orthorhombic ScInTe3 (Cmc21), isolated sheet, thickness of 2 layers
functional: LDA
hole conductivity effective mass (directional harmonic mean): 0.212 m₀

rhombohedral FeNi6 (10-11) surface (R-3), thickness t = 8.2 Å
functional: r2SCAN
surface formation energy: 2.63 J m-2